formula; space group; case; method; remark; result
Ni7 Rh1; #225; -; HSE06; doubtful: it includes the strain energy of another functional's geometry; formation enthalpy -0.11 eV atom⁻¹
Ru2NiCu5; C2/m; at 10 GPa; r²SCAN; -; "longest Ni–X distance (X = first-shell neighbor) 2.937 Å; relative change in volume ΔV/V0 -4.354 %"
Al1 O4 Pt1; #47; -; OFR2; doubtful: it includes the strain energy of another functional's geometry; energy relative to the I41md ordering 123.4 meV per atom
rock-salt indium mononitride; #225; -; LDA; -; "density of states N(E) averaged over approximately EF ± 0.2 eV 0.029 states/eV per atom; G_VRH 109.7 GPa; Young's modulus (Voigt–Reuss–Hill average) 275.9 GPa; elastic tensor component C11 306.3 GPa; elastic tensor component C12 130.8 GPa; elastic tensor component C44 127.4 GPa"
TiMoCo6; P-6m2; -; LDA (VWN); -; density of states N(E) averaged over approximately EF ± 0.2 eV 0.959 states/eV per atom
Cs2 La2 Se3 Te1; #156; -; r²SCAN; without LO-TO splitting; highest phonon wavenumber at q = 0 (without LO–TO splitting) 180 cm^-1
magnesium methanide (Mg2C); #225; biaxially strained by -1.5% in the (001) plane; TASK; -; hole eff. mass (directional harmonic avg.) 0.703 m_0
Ge1 Li2 S3 Se1 Sr1; #8; -; PBEsol; -; hole eff. mass (directional harmonic avg.) 0.718 m_0